1. AuVF7 in Cm: r²SCAN+U ΔHf -2.16 eV per atom
2. Ba3P2Se8 in C2/c: r²SCAN+rVV10 ρ 4.82 g/cc, energy relative to the most stable decomposition products 14 meV per atom, cohesive energy Ec 4.02 eV per atom
3. cubic perovskite rubidium cobalt fluoride, transition: Néel: PBE+U linear response Weiss temperature from linear-response exchange parameters -162 K, energy width of the spin-wave dispersion from a linear-response (LR) calculation 28 meV, spin-wave velocity vsw from linear-response theory 10.0 km/s; vs measured: Curie-Weiss temperature -180 K
4. Ca2Pb (dicalcium plumbide) in Pnma: r²SCAN+rVV10 ρ 4.97 g/cc, energy relative to the most stable decomposition products -98 meV per atom, cohesive energy Ec 3.22 eV per atom